First-principles data

full-Heusler Co₂FeAl, Sb_Fe defect, 1 in 8; HSEsol (remark: doubtful); density of states N(E) averaged over approximately EF ± 0.4 eV: 0.335 states/eV per atom; spin polarisation in the vicinity of the Fermi level: -14.98 %
TaAs in I41md, Pt substituting for Ta, 1 in 18; HSE06 hybrid DFT (remark: doubtful: it includes the strain energy of another functional's geometry); ΔE_sub: 3.0 eV
V6CrMo4In in Imm2; r2SCAN meta-GGA; volumetric mass density: 8.249 g/cm^3; average distance from each atom to its closest neighbor: 2.585 Å; lattice parameter a: 4.327 Å; lattice constant b: 6.157 Å; unit cell dimension c: 12.94 Å; average bond length from Cr to its 8 closest atoms: 2.580 Å
Ag-Cu compound Ag₇Cu₂ in P1̄, (010) slab, 9.6 Å film; DFT (PBEsol) (remark: doubtful); density of states N(E) averaged over approximately EF ± 0.2 eV: 0.348 states/eV per atom
Hf2Pt2InBi in I-42d, neutral Hf vacancy, 24-atom cell, from the pure elements; SevenNet-l3i5+D3(BJ) (machine-learned potential); defect formation enthalpy ΔHf: 2.8 eV
La₂PtSe (lanthanum platinum selenide) in P6₃/mmc, (112̄0) slab, 6.2 Å film; r2SCAN meta-GGA; calculated bandgap: 0.2 eV
Ir-Co-Ni compound Ir₂CoNi in I4̄m2, (100) slab, 3.6 Å film; r2SCAN meta-GGA; net spin moment: 0.8 Bohr magnetons per atom
ZrSn₂Se₆ (zirconium tin selenide) in R3̄, atomically thin sheet, 3 layers; r2SCAN+D3(BJ); EA: 5.8 eV